Computed values

| Formula | Space group | Theory | Volume [Å³ per atom] |
|---|---|---|---|
| In2PSb | R3m | r2SCAN meta-GGA | 30.3 |